Crystal; Symmetry; Theory; Remark; Alloy formation enthalpy from the Fm-3m parent compounds PbS and CdS [meV atom⁻¹]
CdPbS2; P4/mmm; DFT-r2SCAN; doubtful: it includes the strain energy of another functional's geometry; 75.38